First-principles data

Ga2AlPAs2 (I-4m2)
functional: PET-OMat-S (machine-learned potential)
minimum optical phonon frequency ω_min at the Γ point (imaginary modes negative): 78.76 1/cm

AuCuSnBi (P3m1)
functional: PET-OMat-S (machine-learned potential)
minimum optical phonon frequency ω_min at the Γ point (imaginary modes negative): 61.60 1/cm

Pd6Ge2Si (P-62m)
functional: PBE
minimum optical phonon frequency ω_min at the Γ point (imaginary modes negative): 59.19 1/cm

YSc3InN5 (Imm2)
functional: PBEsol
minimum optical phonon frequency ω_min at the Γ point (imaginary modes negative): 101.1 1/cm

K2MgH2F2 (I4/mmm)
functional: PBEsol
minimum optical phonon frequency ω_min at the Γ point (imaginary modes negative): 108.5 1/cm
average high-frequency dielectric constant: 2.522
long-wavelength index of refraction (isotropic average): 1.588
refractive index difference ne − no: 0.009

WCrSi4 (Cmmm)
functional: SevenNet-0 (machine-learned potential)
minimum optical phonon frequency ω_min at the Γ point (imaginary modes negative): 116.7 1/cm

SnSi2Ge3 (Pmn21)
functional: PBE
minimum optical phonon frequency ω_min at the Γ point (imaginary modes negative): 56.77 1/cm

Pt2GeSi (Pmc21)
functional: PET-MAD-S 1.6 (machine-learned potential)
minimum optical phonon frequency ω_min at the Γ point (imaginary modes negative): -32.37 1/cm